| Compound | Space group | Case | Method | Remark | Result |
|---|---|---|---|---|---|
| Y2Pt4Ge3Si | P-4m2 | neutral interstitial Ge, 30-atom supercell | HSEsol | - | density of states N(E) averaged over approximately E_F ± 0.4 eV 0.283 states/eV per atom |
| Fe2PdNi6 | C2/m | (001) face, 14.3 Å thick film | r²SCAN | - | WF 4.41 eV |
| TaNb2Fe8Al | P3m1 | Cu substituting for Fe (site 2 of 4), 1 in 24 | PET-OMat-S (machine-learned potential) | - | substitutional energy 0.43 eV |
| Fe5Co3 | Im-3m | - | GGA-PBEsol | - | density of states N(E) averaged over approximately E_F ± 0.4 eV 0.697 states/eV per atom; DOS spin polarization near E_F -40.83 %; maximum site-projected spin moment 2.641 μB; magneto-crystalline anisotropy energy per atom (positive values indicate an easy axis) 0.000 meV/atom; K_u 0.000 MJ/m³; μ_orb of the most magnetic element 0.052 μB |
| Ti5CrRh4 | P4/mmm | - | r²SCAN | - | density of states N(E) averaged over approximately E_F ± 0.2 eV 0.798 states/eV per atom |
| Rh5GaS8 | I-4m2 | - | r²SCAN | - | density of states N(E) averaged over approximately E_F ± 0.4 eV 0.585 states/eV per atom |
| Hf4RuZn3 | P4/mmm | (110) face, 4.6 Å thick film | HSE06 | doubtful: it includes the strain energy of another functional's geometry | surface energy 1.95 J m⁻² |
| Sc2SbBi | P63/mmc | - | GGA-PBEsol | - | E_f -0.87 eV/atom |
| Sr2IrAuIn4 | Amm2 | neutral In on the Au site, 32-atom supercell | r²SCAN | - | mean outward relaxation of the nearest neighbours around the defect 0.090 Å; maximum displacement of a host atom from its unrelaxed position 0.123 Å |
| iron digermanide (FeGe2) | - | (100)-cut slab, approximately 9 Å thick | HSE06 | - | calculated bandgap 0.00 eV |
| SrCaHgP2 | Cmc21 | Na substituting for Sr, 1 in 6 | r²SCAN | - | substitutional energy 2.37 eV |
| Mn6FeCo | P4/mmm | Zn atom occupying a Co lattice site, 1/4 substitution | PBEsol+DMFT | - | largest screened d-shell local moment in the paramagnetic phase 0.898 μB; largest equal-time local magnetic moment of any d shell 2.233 μB |
| HfSn2S3Se3 | - | neutral Sn on the Se site (next to 2 Hf and 1 Sn) in a sheet, 27-atom simulation cell, with respect to the elemental phases | r²SCAN | doubtful | E_f 2.29 eV |
| Ca3TaO6 | R-3 | neutral O vacancy (site 1 of 2), 40-atom cell | r²SCAN | - | maximum displacement of a host atom from its unrelaxed position 0.289 Å |
| LaYAgAl | P4mm | (110) surface, 7.6 Å film | GGA-PBEsol | - | calculated bandgap 0.00 eV |
| Sr2CN2F2 | P-3m1 | - | r²SCAN | - | E_f -2.39 eV/atom |